Calculated properties

* CaCo2SiSb in I4mm: r²SCAN density of states within about 0.2 eV of the Fermi level 0.539 states/eV per atom
* ScGe in Cmcm: r²SCAN-L density of states within about 0.2 eV of the Fermi level 0.506 states/eV per atom, mean Fermi velocity 4.411 10⁵ m/s
* In3P2As in P-3m1, +0.5% uniaxial strain along [0001]: r²SCAN+D3(BJ) density of states within about 0.2 eV of the Fermi level 0.450 states/eV per atom
* Hf4InB2P in P-6m2: BEEF-vdW density of states within about 0.2 eV of the Fermi level 0.518 states/eV per atom
* La2ZnAgGe2 in P-6m2: vdW-DF-cx density of states within about 0.2 eV of the Fermi level 0.875 states/eV per atom
* ordered Mo0.25W0.75 in Immm: WC density of states within about 0.2 eV of the Fermi level 0.495 states/eV per atom, mean Fermi velocity 7.191 10⁵ m/s
* Y3CoAl3Si2 in P-62m: DFT-LDA density of states within about 0.2 eV of the Fermi level 0.288 states/eV per atom
* SnWS2Se2 in Cm: r²SCAN+rVV10 density of states within about 0.2 eV of the Fermi level 0.313 states/eV per atom